Calculated properties

ZnPdLaSi$_2$(112) (space group No. 119) | DFT (r2SCAN) | surface energy 1.29 J/m²